Calculated properties

crystal & space group & system & functional & result & measured \\
\hline
Mg2Zn3O5 & Cm & on the lattice of Cd2Zn3O5 & BEEF-vdW & calculated smallest direct gap 1.314 eV & Zn0.6Mg0.4O (alloy, wurtzite, P63mc): optical gap = 4.35 eV (film, 298 K, approximate, excitonic absorption edge, barrier layers, optical transmittance) \\
orthorhombic SrYAuSeTe2 & Cmcm, orthorhombic & - & hybrid DFT (HSE06) & lattice constant a 4.345 Å; lattice constant b 14.55 Å; lattice constant c 10.83 Å; density 6.860 g/cm³; mean distance to the nearest neighbour 2.826 Å; mean distance from Au to its 4 nearest neighbours 2.708 Å & - \\